Simulation summary

[r2SCAN+rVV10] CsLaZn2Br8 (space group R-3): ΔEf = -1.59 eV/atom
[DFT (r2SCAN)] PbTlIrH₆ (space group P3m1, trigonal): ΔEf = -0.01 eV/atom
[DFT (r2SCAN)] CuNiBaSb₂ (space group I4̄m2, tetragonal): ΔEf = -0.54 eV/atom
[DFT (r2SCAN)] CoPdB (space group Fdd2): ΔEf = -0.10 eV/atom
[r2SCAN+U] AmCr₂LaO₆ (space group Pmc2₁, orthorhombic): ΔEf = -3.04 eV/atom
[DFT (r2SCAN)] NiTaB₃ (space group Cmcm, orthorhombic): ΔEf = -0.52 eV/atom
[r2SCAN+rVV10] ZrCe₂K₃S₆ (space group C2/m, monoclinic): ΔEf = -1.98 eV/atom
[r2SCAN+rVV10] UGeTe4 (space group Cmc21): ΔEf = -0.53 eV/atom